compound, symmetry, system, observed, functional, result
Sc2ZrCu2Si3 (scandium zirconium copper silicide), Cmcm, -, -, DFT-PBE, ρ 5.00 g/cm3; energy relative to the most stable decomposition products 50 meV per atom; E_coh per atom 5.09 eV atom⁻¹; DOS at EF 0.79 per eV per atom
ZrNBr, Pmmn, -, -, DFT-HSE06, calculated minimum vertical gap between the valence and conduction bands 2.89 eV; ρ 4.28 g/cm3; energy relative to the most stable decomposition products 8 meV per atom
CaLu2HfO6, P21, -, -, r2SCAN with spin-orbit coupling, r2SCAN spin splitting at the valence band maximum 5 meV; Rashba parameter at the VBM (r2SCAN) 0.11 eV Å; fraction of the valence-band-edge spin texture along a single axis (r2SCAN) 74 %; overall single-axis fraction of the VBM spin texture (r2SCAN) 65 %; r2SCAN spin splitting at the conduction band minimum 19 meV
Sc2CF2, R-3m, -, -, r2SCAN+rVV10, modulus of elasticity in shear 41 GPa
zinc selenogallate, P-42m, -, ZnGa2Se4 (defect chalcopyrite or defect stannite): density 5.13 g/cm³ (298 K), r2SCAN+rVV10, ρ 5.24 g/cm3; E_coh per atom 3.40 eV atom⁻¹
intermetallic GdPt2Al, Pnma, -, -, DFT-r2SCAN, volume 18.5 Å3/atom
MoMnB2 (molybdenum manganese boride), I4_1md, NSP calculation, -, DFT-r2SCAN, volume 9.2 Å3/atom
Cs2CoO3 (cesium cobalt oxide), C2/m, -, -, r2SCAN+U, magnetic moment 0.00 μB per atom